DFT results

| Crystal | Symmetry | Case | Method | Remark | Isotropic HFCC of ²⁹Si [MHz] | ²⁹Si anisotropic HFCC A_aniso (A∥ = A_iso + 2A_aniso) [MHz] |
|---|---|---|---|---|---|---|
| 4H-silicon carbide | P6_3mc, hexagonal | nitrogen–sulfur complex (N_C–S_C), 4H polytype, charge 0, spin 1/2, on the hexagonal site of C and the quasi-cubic site of C, about Cs symmetry, nucleus: Si with 3 C at 1.84 Å and 1 S at 2.33 Å, with the most spin | DD-PBE0 on HSE06 geometries | probably depends on the cell's size; the isotropic part lacks core polarization | -59.0 | -25.9 |
| c-silicon | - | sulfur–fluorine complex (S_Si–F_i), charge 0, spin 1/2, about Cs symmetry, nucleus: Si with 4 Si at 2.36 to 2.37 Å, 8.06 Å from the atom with the most spin | r²SCAN on HSE06 geometries | probably depends on the cell's size; sensitive to the k-mesh; the isotropic part lacks core polarization | -18.5 | -0.33 |